DFT results

formula; theory; result
Ti(CH3CH(CH3)O)3(CH3C(CH3)O) adsorbed on Si-terminated C49-TiSi2(021) (axes a < c < b); rev-vdW-DF2; "nearest surface Si distance from adsorbate Ti 2.70 Å; d_min(Ti_ads-Ti_surf) 3.30 Å; nearest surface Si distance from adsorbate O 1.80 Å; nearest surface Si distance from adsorbate C 1.95 Å; nearest surface Ti distance from adsorbate O 2.10 Å; maximum C-C bond length within the adsorbate 1.52 Å"
Ti(CH3)Cp adsorbed on Si-terminated TiSi(210) (axes b < c < a); rev-vdW-DF2; "nearest surface Si distance from adsorbate Ti 2.45 Å; d_min(Ti_ads-Ti_surf) 2.88 Å; nearest surface Ti distance from adsorbate C 2.35 Å; nearest surface Ti distance from adsorbate H 2.08 Å; largest Ti-C bond length inside the adsorbate 2.40 Å; maximum C-C bond length within the adsorbate 1.43 Å"